First-principles data

HSE06 on r²SCAN geometries gives an O atom (bonded to 3 In and 1 Ga; 3.51 Å from the defect) at interstitial H (charge -1; as a hydroxyl; nearest metals Ga at 2.5 Å, Ga at 2.6 Å, In at 2.8 Å, Ga at 3.1 Å and Ga at 3.1 Å) in amorphous In-Ga-Zn oxide (In:Ga:Zn = 2:1:1) (remark: such values missed their lab check; a learned potential made the glass; it may ionize in a larger cell; metals trap two of the electrons, and in HSE06 such forms are almost never as stable as charge +1; includes a lasting rearrangement of the glass) a ¹⁷O quadrupolar coupling constant C_Q of 3.39 MHz.
HSE06 on r²SCAN geometries predicts that an O atom (neighbours Ga at 1.86 Å (which has 4 O), Ga at 1.88 Å (4 O), Zn at 2.11 Å (4 O); 2.46 Å from the defect) at interstitial H (charge -1; as H on metal; nearest metals Zn at 1.6 Å, Zn at 1.8 Å, Ga at 2.8 Å, Ga at 2.9 Å and Ga at 3.1 Å) in amorphous Ga-Zn oxide (Ga:Zn = 1:2) (remark: such values missed their lab check; a learned potential made the glass; usually not the lowest form at this charge) has a ¹⁷O quadrupolar coupling constant C_Q of 6.52 MHz and an asymmetry parameter of the nuclear quadrupole interaction of 0.65.